Zn on Ga's site with added H near the interface of Al2O3 on GaN(0001) (3.4 Å into the GaN from interface 1, the Ga face, (0001), of GaN against Al2O3) was studied in HSE06 hybrid DFT (remark: one site in one model; not checked against measurements), where its energy gained by binding H, relative to interstitial H 5.1 Å into GaN, for E$_{F}$ at the GaN valence-band edge equals 0.84 eV, its E$_{bind}$(H) w.r.t. H_i 5.1 Å into GaN, positive if bound, E$_{F}$ = E$_{midgap}$ of GaN equals 1.18 eV and its energy to release H into an interstitial site 5.1 Å into GaN, Fermi level at the GaN conduction-band minimum equals 0.49 eV.